Calculated properties

Calculations on Hf4BN2 (R-3m) with r²SCAN yield a density of 13.02 g/cm³, an energy above competing phases of 24 meV/atom, a cohesive energy of 7.25 eV/atom and a states at Fermi level of 0.41 per eV per atom.
Calculations on Al7Ge8SbO28 (P1) (gap: HSE06, wavelength: 589, thickness: 500) with r2SCAN with independent particles and HSE06's gap, where absorption reaches 1 per μm (remark: by direct transitions alone, 0.23 eV above the indirect gap) yield a photon energy at which absorption reaches 1 per μm of 4.87 eV.
With r²SCAN, we obtain for Y2Mo3Si4 (yttrium molybdenum silicide) (Pnma) a calculated band gap of 0.00 eV.
Calculations on BaCaZr2O6 (barium calcium zirconium oxide) (Imm2) with r²SCAN yield an energy of formation of -3.55 eV/atom.
Calculations on AlSi2P (I-42d) with HSE06 yield a net moment of 0.00 μB/atom.
Calculations on LaLu7Ta8O32 (C2) with r2SCANh yield a calculated band gap of 5.53 eV.
With r²SCAN, we obtain for interstitial Zn in SrGd2O4 (Pnma) a voltage for one added Zn atom of -2.35 V, a volume that one added Zn atom takes up of 25.7 Å³ and a change of the cell's net moment with one Zn atom added of 0.00 μB.
Calculations on intermetallic BaLaSn (I4/mmm) with r²SCAN yield a volume of 40.4 Å³/atom.